Relaxed structures from a DFT study of an adlayer of CH3O on Al/Cu-terminated η2-CuAl(001) (axes b < c < a)

They can include metastable forms and reference structures, such as a clean host or a free molecule. Learned potentials proposed many of the starting structures, and made any amorphous part.

A slab (Al60C10Cu55H30O10), relaxed in rev-vdW-DF2 with the first 80 atoms held:
165
Lattice="11.861 0 0 -5.7262 10.3872 0 0 0 30" pbc="T T F"
Al 3.222 1.439 6
Cu 5.719 1.651 6.026
Al -0.295 3.516 6
Cu 2.202 3.728 6.026
Al 8.048 5.594 6
Cu -1.315 5.806 6.026
Al 4.531 7.671 6
Cu 7.028 7.883 6.026
Al 1.013 9.749 6
Cu 3.511 9.961 6.026
Al 8.217 1.863 6.053
Al 4.699 3.94 6.053
Al 1.182 6.018 6.053
Al -2.335 8.095 6.053
Al 6.008 10.173 6.053
Cu 1.074 1.818 7.314
Cu 9.417 3.895 7.314
Cu 5.9 5.973 7.314
Cu 2.382 8.05 7.314
Cu -1.135 10.128 7.314
Cu 10.333 1.429 7.399
Cu 6.815 3.507 7.399
Cu 3.298 5.584 7.399
Cu -0.219 7.662 7.399
Cu -3.737 9.739 7.399
Al 5.745 1.694 8.638
Al 2.228 3.772 8.638
Al -1.29 5.849 8.638
Al 7.054 7.926 8.638
Al 3.536 10.004 8.638
Al 2.954 0.985 8.86
Al -0.563 3.063 8.86
Al 7.78 5.14 8.86
Al 4.263 7.217 8.86
Al 0.745 9.295 8.86
Al 0.163 0.276 9.083
Al 8.507 2.353 9.083
Al 4.989 4.431 9.083
Al 1.472 6.508 9.083
Al -2.046 8.586 9.083
Cu 7.436 0.541 10.321
Cu 3.919 2.618 10.321
Cu 0.401 4.696 10.321
Cu -3.116 6.773 10.321
Cu 5.227 8.851 10.321
Cu 4.834 0.152 10.406
Cu 1.317 2.229 10.406
Cu -2.201 4.307 10.406
Cu 6.143 6.384 10.406
Cu 2.625 8.462 10.406
Al 9.552 0.107 11.668
Cu 0.189 0.319 11.694
Al 2.686 0.531 11.72
Al 6.035 2.185 11.668
Cu 8.532 2.397 11.694
Al -0.832 2.608 11.72
Al 2.517 4.262 11.668
Cu 5.015 4.474 11.694
Al 7.512 4.686 11.72
Al -1 6.34 11.668
Cu 1.497 6.551 11.694
Al 3.995 6.763 11.72
Al -4.518 8.417 11.668
Cu -2.02 8.629 11.694
Al 0.477 8.841 11.72
Cu 7.404 0.486 12.982
Cu 3.886 2.564 12.982
Cu 0.369 4.641 12.982
Cu -3.148 6.718 12.982
Cu 5.195 8.796 12.982
Cu 4.802 0.097 13.067
Cu 1.284 2.175 13.067
Cu -2.233 4.252 13.067
Cu 6.111 6.33 13.067
Cu 2.593 8.407 13.067
Al 0.214 0.362 14.305
Al 8.557 2.44 14.305
Al 5.04 4.517 14.305
Al 1.523 6.595 14.305
Al -1.995 8.672 14.305
Al 2.275 3.842 14.547
Al 2.914 1.042 14.637
Al -1.357 5.9 14.598
Al 4.3 7.234 14.614
Al 7.097 7.965 14.57
Al 5.735 1.694 14.676
Al -0.424 3.013 14.734
Al 7.765 5.206 14.67
Al 0.709 9.32 14.701
Al 3.504 9.974 14.696
Cu 0.508 4.996 15.933
Cu 6.72 3.442 15.989
Cu 3.419 5.457 15.994
Cu -3.807 9.659 15.991
Cu 10.342 1.287 16.054
Cu 4.129 3.01 16.133
Cu -0.298 7.515 16.098
Cu 5.515 9.155 16.127
Cu -2.934 7.303 16.2
Cu 7.746 1.016 16.274
Cu 9.655 3.734 16.251
Cu 3.662 7.751 16.931
Cu 3.425 0.896 16.985
Al 5.805 6.415 17.014
Cu 1.504 9.026 16.98
Cu 7.978 5.231 17.104
Al 0.577 0.847 17.366
Al 2.15 3.685 17.416
Al 1.631 6.546 17.495
Al -1.476 5.803 17.567
Al 5.727 0.951 17.703
Al -1.502 9.023 17.727
Al 3.654 10.107 17.719
Al -4.346 8.61 18.142
O 1.06 2.434 18.248
Al 7.926 2.915 18.154
O 1.993 5.087 18.694
O 6.358 7.303 18.731
O 6.342 2.185 18.936
H -0.265 3.927 18.872
O -0.3 9.907 18.937
O -5.047 10.149 18.921
H -0.85 2.27 19.12
O -2.757 8.503 19.088
C 0.036 2.918 19.167
O -0.846 6.098 19.203
H 4.898 3.633 19.323
O 3.776 10.209 19.474
O 8.836 3.127 19.628
H 7.416 5.804 19.764
C 5.49 2.87 19.858
C 6.554 6.483 19.896
H 1.506 10.039 19.956
C 2.37 5.167 20.071
H 5.649 5.877 20.059
H 3.106 8.314 20.066
H 0.672 8.455 20.083
C 0.531 9.548 20.058
H 0.45 2.933 20.186
H 3.268 5.8 20.181
C 0.593 0.13 20.305
H 4.801 2.149 20.328
H 4.812 8.657 20.408
C 3.81 9.118 20.362
H 11.475 0.586 20.496
H 2.592 4.16 20.459
C -1.327 5.701 20.468
C -2.504 8.755 20.478
H 1.403 0.833 20.56
H 6.101 3.351 20.637
H -2.408 5.896 20.585
H -1.18 4.624 20.653
H 1.545 5.603 20.655
H -2.421 9.836 20.67
H 6.71 7.118 20.782
H -1.571 8.263 20.766
C 8.731 2.536 20.897
H -5.04 9.623 20.934
H 7.927 1.78 20.958
H 0.052 9.879 20.996
H -3.316 8.335 21.087
H 9.673 2.021 21.167
H -0.79 6.26 21.259
H 3.536 9.457 21.38
H 8.538 3.313 21.665

A slab (Al60C10Cu55H30O10), relaxed in rev-vdW-DF2 with the first 80 atoms held:
165
Lattice="11.861 0 0 -5.7262 10.3872 0 0 0 30" pbc="T T F"
Al 3.222 1.439 6
Cu 5.719 1.651 6.026
Al -0.295 3.516 6
Cu 2.202 3.728 6.026
Al 8.048 5.594 6
Cu -1.315 5.806 6.026
Al 4.531 7.671 6
Cu 7.028 7.883 6.026
Al 1.013 9.749 6
Cu 3.511 9.961 6.026
Al 8.217 1.863 6.053
Al 4.699 3.94 6.053
Al 1.182 6.018 6.053
Al -2.335 8.095 6.053
Al 6.008 10.173 6.053
Cu 1.074 1.818 7.314
Cu 9.417 3.895 7.314
Cu 5.9 5.973 7.314
Cu 2.382 8.05 7.314
Cu -1.135 10.128 7.314
Cu 10.333 1.429 7.399
Cu 6.815 3.507 7.399
Cu 3.298 5.584 7.399
Cu -0.219 7.662 7.399
Cu -3.737 9.739 7.399
Al 5.745 1.694 8.638
Al 2.228 3.772 8.638
Al -1.29 5.849 8.638
Al 7.054 7.926 8.638
Al 3.536 10.004 8.638
Al 2.954 0.985 8.86
Al -0.563 3.063 8.86
Al 7.78 5.14 8.86
Al 4.263 7.217 8.86
Al 0.745 9.295 8.86
Al 0.163 0.276 9.083
Al 8.507 2.353 9.083
Al 4.989 4.431 9.083
Al 1.472 6.508 9.083
Al -2.046 8.586 9.083
Cu 7.436 0.541 10.321
Cu 3.919 2.618 10.321
Cu 0.401 4.696 10.321
Cu -3.116 6.773 10.321
Cu 5.227 8.851 10.321
Cu 4.834 0.152 10.406
Cu 1.317 2.229 10.406
Cu -2.201 4.307 10.406
Cu 6.143 6.384 10.406
Cu 2.625 8.462 10.406
Al 9.552 0.107 11.668
Cu 0.189 0.319 11.694
Al 2.686 0.531 11.72
Al 6.035 2.185 11.668
Cu 8.532 2.397 11.694
Al -0.832 2.608 11.72
Al 2.517 4.262 11.668
Cu 5.015 4.474 11.694
Al 7.512 4.686 11.72
Al -1 6.34 11.668
Cu 1.497 6.551 11.694
Al 3.995 6.763 11.72
Al -4.518 8.417 11.668
Cu -2.02 8.629 11.694
Al 0.477 8.841 11.72
Cu 7.404 0.486 12.982
Cu 3.886 2.564 12.982
Cu 0.369 4.641 12.982
Cu -3.148 6.718 12.982
Cu 5.195 8.796 12.982
Cu 4.802 0.097 13.067
Cu 1.284 2.175 13.067
Cu -2.233 4.252 13.067
Cu 6.111 6.33 13.067
Cu 2.593 8.407 13.067
Al 0.214 0.362 14.305
Al 8.557 2.44 14.305
Al 5.04 4.517 14.305
Al 1.523 6.595 14.305
Al -1.995 8.672 14.305
Al 3.006 0.965 14.603
Al 5.778 1.755 14.605
Al 2.244 3.77 14.577
Al -1.315 5.853 14.597
Al 7.058 7.958 14.599
Al -0.551 3.031 14.695
Al 7.74 5.16 14.679
Al 4.299 7.241 14.661
Al 0.674 9.404 14.679
Al 3.529 9.974 14.708
Cu 4.094 3.013 16.025
Cu 0.608 5.016 15.98
Cu 3.3 5.431 15.954
Cu -0.3 7.595 15.951
Cu -3.8 9.664 15.997
Cu 7.612 0.878 16.139
Cu -2.928 7.18 16.063
Cu 10.287 1.289 16.203
Cu 6.656 3.432 16.191
Cu 5.525 9.202 16.174
Cu 1.756 8.73 16.706
Cu 2.671 1.376 16.949
Al 5.96 6.034 16.874
Cu -1.07 3.554 17.043
Cu 8.551 4.914 16.956
Cu 3.861 7.535 17.051
Al -1.718 9.175 17.331
Al -1.203 5.962 17.54
Al 8.55 2.592 17.696
Al 1.73 3.533 17.672
Al 1.581 6.473 17.735
Al 3.618 9.929 17.707
Al 0.375 0.986 17.791
Al 5.187 1.903 17.832
Al -4.467 8.554 18.035
O 5.02 0.069 18.248
O 6.603 6.948 18.529
O 2.192 4.978 18.788
O -2.746 8.509 18.835
O -0.048 6.543 18.913
O 0.742 2.485 18.991
H 0.541 8.996 19.079
O -5.128 9.955 19.078
H 6.881 0.285 19.194
C 0.257 10.042 19.261
O 8.305 2.498 19.424
O 5.17 2.651 19.398
H 3.893 5.999 19.424
H 6.588 5.106 19.523
O 3.572 10.014 19.459
H 8.132 5.992 19.619
C 7.034 6.107 19.63
H 3.89 4.239 19.748
C 3.267 5.142 19.735
H 2.552 8.27 19.995
H -1.813 3.408 20.134
C -2.503 8.779 20.223
H 0.157 4.976 20.295
C -0.118 6.039 20.256
H -0.188 10.15 20.259
C 1.176 2.413 20.36
C 3.029 9.175 20.432
C 6.264 9.797 20.431
H -2.554 9.863 20.424
H 2.013 1.7 20.463
C 9.22 2.743 20.455
H -1.508 8.408 20.498
H 11.147 0.084 20.61
H -1.145 6.149 20.639
H 6.707 6.557 20.582
H 5.907 8.766 20.573
C 5.463 2.437 20.749
H 1.523 3.401 20.691
H 2.848 5.353 20.734
H 9.666 1.796 20.819
H -3.251 8.261 20.84
H 6.495 2.074 20.887
H 0.567 6.617 20.899
H 0.34 2.099 21
H 2.267 9.709 21.034
H 3.807 8.819 21.137
H -4.781 10.004 21.14
H 4.762 1.714 21.215
H 8.708 3.227 21.311
H 5.364 3.388 21.309

A slab (Al60C10Cu55H30O10), relaxed in rev-vdW-DF2 with the first 80 atoms held:
165
Lattice="11.861 0 0 -5.7262 10.3872 0 0 0 30" pbc="T T F"
Al 3.222 1.439 6
Cu 5.719 1.651 6.026
Al -0.295 3.516 6
Cu 2.202 3.728 6.026
Al 8.048 5.594 6
Cu -1.315 5.806 6.026
Al 4.531 7.671 6
Cu 7.028 7.883 6.026
Al 1.013 9.749 6
Cu 3.511 9.961 6.026
Al 8.217 1.863 6.053
Al 4.699 3.94 6.053
Al 1.182 6.018 6.053
Al -2.335 8.095 6.053
Al 6.008 10.173 6.053
Cu 1.074 1.818 7.314
Cu 9.417 3.895 7.314
Cu 5.9 5.973 7.314
Cu 2.382 8.05 7.314
Cu -1.135 10.128 7.314
Cu 10.333 1.429 7.399
Cu 6.815 3.507 7.399
Cu 3.298 5.584 7.399
Cu -0.219 7.662 7.399
Cu -3.737 9.739 7.399
Al 5.745 1.694 8.638
Al 2.228 3.772 8.638
Al -1.29 5.849 8.638
Al 7.054 7.926 8.638
Al 3.536 10.004 8.638
Al 2.954 0.985 8.86
Al -0.563 3.063 8.86
Al 7.78 5.14 8.86
Al 4.263 7.217 8.86
Al 0.745 9.295 8.86
Al 0.163 0.276 9.083
Al 8.507 2.353 9.083
Al 4.989 4.431 9.083
Al 1.472 6.508 9.083
Al -2.046 8.586 9.083
Cu 7.436 0.541 10.321
Cu 3.919 2.618 10.321
Cu 0.401 4.696 10.321
Cu -3.116 6.773 10.321
Cu 5.227 8.851 10.321
Cu 4.834 0.152 10.406
Cu 1.317 2.229 10.406
Cu -2.201 4.307 10.406
Cu 6.143 6.384 10.406
Cu 2.625 8.462 10.406
Al 9.552 0.107 11.668
Cu 0.189 0.319 11.694
Al 2.686 0.531 11.72
Al 6.035 2.185 11.668
Cu 8.532 2.397 11.694
Al -0.832 2.608 11.72
Al 2.517 4.262 11.668
Cu 5.015 4.474 11.694
Al 7.512 4.686 11.72
Al -1 6.34 11.668
Cu 1.497 6.551 11.694
Al 3.995 6.763 11.72
Al -4.518 8.417 11.668
Cu -2.02 8.629 11.694
Al 0.477 8.841 11.72
Cu 7.404 0.486 12.982
Cu 3.886 2.564 12.982
Cu 0.369 4.641 12.982
Cu -3.148 6.718 12.982
Cu 5.195 8.796 12.982
Cu 4.802 0.097 13.067
Cu 1.284 2.175 13.067
Cu -2.233 4.252 13.067
Cu 6.111 6.33 13.067
Cu 2.593 8.407 13.067
Al 0.214 0.362 14.305
Al 8.557 2.44 14.305
Al 5.04 4.517 14.305
Al 1.523 6.595 14.305
Al -1.995 8.672 14.305
Al 2.294 3.795 14.54
Al 2.927 1.001 14.607
Al 5.76 1.74 14.643
Al -1.31 5.867 14.579
Al 4.296 7.244 14.635
Al 7.071 7.941 14.599
Al -0.526 3.019 14.7
Al 7.78 5.192 14.669
Al 0.706 9.372 14.694
Al 3.507 9.994 14.696
Cu 0.596 4.981 15.941
Cu 3.356 5.442 15.952
Cu -0.293 7.563 15.984
Cu -3.812 9.634 16.006
Cu 10.318 1.269 16.144
Cu 6.709 3.494 16.056
Cu -2.897 7.173 16.085
Cu 5.477 9.15 16.127
Cu 7.661 0.96 16.247
Cu 4.154 3.016 16.157
Al 5.907 6.063 16.764
Cu 1.529 8.919 16.925
Cu 3.255 0.988 16.985
Cu -1.194 3.51 17.011
Cu 8.522 4.864 16.99
Cu 3.671 7.643 16.973
Al 2.056 3.57 17.384
Al 0.466 0.742 17.539
Al -1.207 5.894 17.54
Al -1.544 9.082 17.572
Al 5.582 1.191 17.66
Al 1.557 6.473 17.696
Al 3.588 10.021 17.724
Al -4.34 8.428 18.013
Al 8.077 2.695 18.129
O 1.233 2.245 18.465
O 6.544 6.912 18.451
O 2.285 4.921 18.691
O -0.46 10.073 18.806
O 6.356 2.284 18.927
O -0.013 6.403 18.926
O -2.708 8.307 18.937
O -5.05 9.855 18.988
H 4.016 5.947 19.225
H 4.095 4.171 19.411
H 6.422 5.077 19.425
H -1.107 3.279 19.495
C 3.444 5.052 19.525
O 3.64 9.971 19.496
H 7.981 5.906 19.62
C 6.891 6.061 19.567
O 8.747 2.765 19.748
C 1.656 2.158 19.846
H 0.565 8.56 19.803
H 1.378 10.155 19.804
C 0.408 9.644 19.88
H 2.42 1.372 19.956
H 4.372 8.069 19.982
H 2.619 8.255 20.13
C 10.052 2.807 20.221
H 2.078 3.119 20.159
C 6.005 2.361 20.315
H 0.459 4.857 20.263
C -0.006 5.853 20.252
C -2.494 8.479 20.345
C 3.579 8.792 20.258
H 10.421 1.784 20.425
C -5.386 9.801 20.388
H 0.787 1.938 20.477
H 5.011 1.91 20.465
H 6.518 6.51 20.503
H 11.296 0.003 20.569
H 5.971 3.414 20.634
H 3.137 5.157 20.581
H -1.038 5.764 20.622
H -1.55 8.001 20.63
H -2.441 9.549 20.605
H 6.269 8.76 20.672
H -0.058 9.88 20.85
H 6.757 1.845 20.926
H 0.562 6.522 20.922
H -3.311 8.008 20.91
H -4.554 10.175 21
H -1.758 3.386 21.165
H 3.69 9.035 21.332

A slab (Al60C11Cu55H33O11), relaxed in rev-vdW-DF2 with the first 80 atoms held:
170
Lattice="11.861 0 0 -5.7262 10.3872 0 0 0 30" pbc="T T F"
Al 3.222 1.439 6
Cu 5.719 1.651 6.026
Al -0.295 3.516 6
Cu 2.202 3.728 6.026
Al 8.048 5.594 6
Cu -1.315 5.806 6.026
Al 4.531 7.671 6
Cu 7.028 7.883 6.026
Al 1.013 9.749 6
Cu 3.511 9.961 6.026
Al 8.217 1.863 6.053
Al 4.699 3.94 6.053
Al 1.182 6.018 6.053
Al -2.335 8.095 6.053
Al 6.008 10.173 6.053
Cu 1.074 1.818 7.314
Cu 9.417 3.895 7.314
Cu 5.9 5.973 7.314
Cu 2.382 8.05 7.314
Cu -1.135 10.128 7.314
Cu 10.333 1.429 7.399
Cu 6.815 3.507 7.399
Cu 3.298 5.584 7.399
Cu -0.219 7.662 7.399
Cu -3.737 9.739 7.399
Al 5.745 1.694 8.638
Al 2.228 3.772 8.638
Al -1.29 5.849 8.638
Al 7.054 7.926 8.638
Al 3.536 10.004 8.638
Al 2.954 0.985 8.86
Al -0.563 3.063 8.86
Al 7.78 5.14 8.86
Al 4.263 7.217 8.86
Al 0.745 9.295 8.86
Al 0.163 0.276 9.083
Al 8.507 2.353 9.083
Al 4.989 4.431 9.083
Al 1.472 6.508 9.083
Al -2.046 8.586 9.083
Cu 7.436 0.541 10.321
Cu 3.919 2.618 10.321
Cu 0.401 4.696 10.321
Cu -3.116 6.773 10.321
Cu 5.227 8.851 10.321
Cu 4.834 0.152 10.406
Cu 1.317 2.229 10.406
Cu -2.201 4.307 10.406
Cu 6.143 6.384 10.406
Cu 2.625 8.462 10.406
Al 9.552 0.107 11.668
Cu 0.189 0.319 11.694
Al 2.686 0.531 11.72
Al 6.035 2.185 11.668
Cu 8.532 2.397 11.694
Al -0.832 2.608 11.72
Al 2.517 4.262 11.668
Cu 5.015 4.474 11.694
Al 7.512 4.686 11.72
Al -1 6.34 11.668
Cu 1.497 6.551 11.694
Al 3.995 6.763 11.72
Al -4.518 8.417 11.668
Cu -2.02 8.629 11.694
Al 0.477 8.841 11.72
Cu 7.404 0.486 12.982
Cu 3.886 2.564 12.982
Cu 0.369 4.641 12.982
Cu -3.148 6.718 12.982
Cu 5.195 8.796 12.982
Cu 4.802 0.097 13.067
Cu 1.284 2.175 13.067
Cu -2.233 4.252 13.067
Cu 6.111 6.33 13.067
Cu 2.593 8.407 13.067
Al 0.214 0.362 14.305
Al 8.557 2.44 14.305
Al 5.04 4.517 14.305
Al 1.523 6.595 14.305
Al -1.995 8.672 14.305
Al 3.001 0.953 14.583
Al 5.717 1.778 14.61
Al 2.286 3.71 14.634
Al -1.254 5.856 14.571
Al 7.063 7.975 14.602
Al -0.543 3.047 14.667
Al 7.766 5.187 14.742
Al 4.318 7.256 14.689
Al 0.693 9.404 14.74
Al 3.473 9.945 14.797
Cu 3.238 5.481 15.924
Cu 0.645 5.031 16
Cu -2.855 7.103 16.039
Cu -0.293 7.608 16.011
Cu -3.907 9.758 15.975
Cu 10.27 1.293 16.085
Cu 6.802 3.378 16.117
Cu 7.533 0.965 16.156
Cu 4.226 3.176 16.333
Cu 5.462 9.248 16.295
Al 5.569 5.435 16.849
Cu 1.918 8.884 16.784
Cu 2.778 1.396 16.933
Cu -1.01 3.451 17.024
Cu 8.707 4.739 16.966
Cu 3.903 7.561 17.104
Al -2.046 9.127 17.362
Al 0.396 1.169 17.645
Al 1.957 3.64 17.636
Al -1.099 5.887 17.59
Al 7.17 7.928 17.559
Al 5.505 1.585 17.704
Al 1.661 6.555 17.756
Al 8.838 2.006 18.066
O 6.387 6.385 18.265
O -0.916 10.26 18.275
Al 4.522 9.449 18.678
O 0.868 2.655 18.819
O 2.307 5.05 18.816
O -3.316 8.502 18.753
H 0.974 9.655 18.936
O 0.09 6.499 18.968
O 11.74 0.149 19.122
O 8.987 0.372 19.094
O 5.855 2.195 19.337
H 4.244 4.422 19.267
H 6.487 4.591 19.341
H -0.355 8.552 19.317
C -0.078 9.607 19.263
O 8.847 3.131 19.398
C 6.835 5.632 19.421
H 7.932 5.609 19.438
C 3.468 5.103 19.654
H 3.869 6.129 19.674
H -0.336 4.066 19.766
C 0.171 3.12 19.986
H -2.339 7.141 20.002
O 4.639 8.321 20.025
C -2.964 8.047 20.066
H 3.968 1.953 20.236
H -0.202 10.094 20.238
H 1.597 0.459 20.252
H -0.6 2.392 20.261
H 6.429 6.112 20.325
C 0.574 0.068 20.371
C 8.474 0.343 20.44
C 0.189 6.391 20.391
H 7.647 1.059 20.521
C 5.031 2.173 20.474
H -3.865 7.805 20.644
H -2.408 8.837 20.593
C 8.707 3.44 20.741
H 3.199 4.784 20.677
H 1.025 5.735 20.668
H -5.117 9.41 20.696
H 2.378 9.721 20.672
H 0.885 3.25 20.817
H -0.739 5.976 20.816
H 0.36 7.389 20.834
H 9.024 4.487 20.932
H 5.061 3.15 20.992
H 0.054 0.653 21.146
H 7.657 3.343 21.084
H 9.262 0.604 21.165
H 5.369 1.417 21.215
H 9.33 2.802 21.4
C 4.37 8.116 21.378
H 3.306 7.856 21.559
H 4.974 7.271 21.766
H 4.602 8.999 22.007

A slab (Al60C11Cu55H33O11), relaxed in rev-vdW-DF2 with the first 80 atoms held:
170
Lattice="11.861 0 0 -5.7262 10.3872 0 0 0 30" pbc="T T F"
Al 3.222 1.439 6
Cu 5.719 1.651 6.026
Al -0.295 3.516 6
Cu 2.202 3.728 6.026
Al 8.048 5.594 6
Cu -1.315 5.806 6.026
Al 4.531 7.671 6
Cu 7.028 7.883 6.026
Al 1.013 9.749 6
Cu 3.511 9.961 6.026
Al 8.217 1.863 6.053
Al 4.699 3.94 6.053
Al 1.182 6.018 6.053
Al -2.335 8.095 6.053
Al 6.008 10.173 6.053
Cu 1.074 1.818 7.314
Cu 9.417 3.895 7.314
Cu 5.9 5.973 7.314
Cu 2.382 8.05 7.314
Cu -1.135 10.128 7.314
Cu 10.333 1.429 7.399
Cu 6.815 3.507 7.399
Cu 3.298 5.584 7.399
Cu -0.219 7.662 7.399
Cu -3.737 9.739 7.399
Al 5.745 1.694 8.638
Al 2.228 3.772 8.638
Al -1.29 5.849 8.638
Al 7.054 7.926 8.638
Al 3.536 10.004 8.638
Al 2.954 0.985 8.86
Al -0.563 3.063 8.86
Al 7.78 5.14 8.86
Al 4.263 7.217 8.86
Al 0.745 9.295 8.86
Al 0.163 0.276 9.083
Al 8.507 2.353 9.083
Al 4.989 4.431 9.083
Al 1.472 6.508 9.083
Al -2.046 8.586 9.083
Cu 7.436 0.541 10.321
Cu 3.919 2.618 10.321
Cu 0.401 4.696 10.321
Cu -3.116 6.773 10.321
Cu 5.227 8.851 10.321
Cu 4.834 0.152 10.406
Cu 1.317 2.229 10.406
Cu -2.201 4.307 10.406
Cu 6.143 6.384 10.406
Cu 2.625 8.462 10.406
Al 9.552 0.107 11.668
Cu 0.189 0.319 11.694
Al 2.686 0.531 11.72
Al 6.035 2.185 11.668
Cu 8.532 2.397 11.694
Al -0.832 2.608 11.72
Al 2.517 4.262 11.668
Cu 5.015 4.474 11.694
Al 7.512 4.686 11.72
Al -1 6.34 11.668
Cu 1.497 6.551 11.694
Al 3.995 6.763 11.72
Al -4.518 8.417 11.668
Cu -2.02 8.629 11.694
Al 0.477 8.841 11.72
Cu 7.404 0.486 12.982
Cu 3.886 2.564 12.982
Cu 0.369 4.641 12.982
Cu -3.148 6.718 12.982
Cu 5.195 8.796 12.982
Cu 4.802 0.097 13.067
Cu 1.284 2.175 13.067
Cu -2.233 4.252 13.067
Cu 6.111 6.33 13.067
Cu 2.593 8.407 13.067
Al 0.214 0.362 14.305
Al 8.557 2.44 14.305
Al 5.04 4.517 14.305
Al 1.523 6.595 14.305
Al -1.995 8.672 14.305
Al 5.777 1.755 14.546
Al 7.139 7.959 14.525
Al -1.25 5.87 14.628
Al 3.018 0.944 14.701
Al -0.625 3.123 14.682
Al 2.169 3.709 14.666
Al 7.807 5.151 14.651
Al 4.258 7.234 14.687
Al 0.742 9.335 14.726
Al 3.487 9.98 14.693
Cu 5.457 9.157 15.929
Cu 6.83 3.354 16.038
Cu 3.169 5.458 15.989
Cu 7.606 0.96 16.063
Cu 10.153 1.383 16.068
Cu 4.161 2.991 16.106
Cu 0.627 5.101 16.143
Cu -2.838 7.144 16.088
Cu -0.218 7.531 16.111
Cu -3.817 9.565 16.134
Cu 2.288 1.519 16.929
Cu 0.156 2.826 16.935
Al 5.421 5.177 16.969
Cu 7.848 5.33 17.076
Cu 4.342 7.368 17.105
Cu 1.2 9.285 17.13
Al 0.16 0.443 17.5
Al 6.873 7.638 17.497
Al -1.771 8.952 17.468
Al 5.59 1.551 17.562
Al 9.277 3.417 17.553
Al 2.34 3.822 17.692
Al 1.674 6.801 17.753
Al -1.18 6.217 18.076
Al 9.182 0.597 18.189
O 4.586 0.078 18.316
O 3.115 7.262 18.703
O -1.595 4.556 18.818
O -1.905 7.75 18.935
O 2.238 9.889 18.882
O 10.857 0.197 18.974
O 8.873 2.232 18.984
O 0.435 6.436 19.096
H 3.369 1.511 19.218
O 5.796 2.235 19.174
H 4.955 4.141 19.273
H 6.746 4.086 19.302
O 6.949 7.89 19.262
C 3.72 0.493 19.412
O 2.59 4.129 19.419
H -0.749 2.78 19.516
H 0.337 4.183 19.544
H -2.884 10.218 19.459
C 5.831 3.552 19.627
C -0.69 3.857 19.716
H 7.879 6.159 19.996
C 3.661 7.301 20.009
H 4.615 7.842 19.977
H 6.106 6.166 20.097
C 1.523 9.929 20.11
H 6.628 0.448 20.182
C 6.998 6.811 20.168
H 0.857 9.057 20.153
C 11.21 0.027 20.36
H 4.281 0.472 20.356
H 1.799 2.449 20.398
C 8.625 2.514 20.369
H 3.837 6.274 20.375
C -1.992 7.957 20.351
H 6.214 9.596 20.437
H 8.639 3.601 20.528
C 0.702 6.376 20.505
C 2.452 3.331 20.567
H -2.925 8.484 20.585
H 7.641 2.127 20.65
H 5.798 3.577 20.736
H 1.595 5.766 20.672
H 2.989 7.815 20.713
H -1.133 8.538 20.719
H -0.22 0.962 20.759
H -0.985 4.046 20.759
H 3.433 2.962 20.918
H -2.011 6.984 20.861
H 0.868 7.382 20.912
H 4.586 10.156 20.94
H 9.401 2.051 20.998
H -0.146 5.932 21.038
H 2.213 9.888 20.973
H 7.051 7.194 21.206
H 2.005 3.913 21.396
